O1-nickel dioxide (P3̄m1, No. 164), +0.8% uniaxial strain along [1-100] | r²SCAN+D3(BJ) | softest optical mode frequency at q = 0 (negative if unstable) 528.2 cm-1